Simulation summary

amorphous InGaZnO4, Zn atom (bonded to 4 O; 3.44 Å from the defect) at interstitial H (charge -1; as H on metal; nearest metals Zn at 1.6 Å, Zn at 1.7 Å, Zn at 3.0 Å, Ga at 3.1 Å and Zn at 3.2 Å) by LAK on r2SCAN geometries (remark: such values missed their lab check; a learned potential made the glass; usually not the lowest form at this charge) → ⁶⁷Zn C_Q -19.5 MHz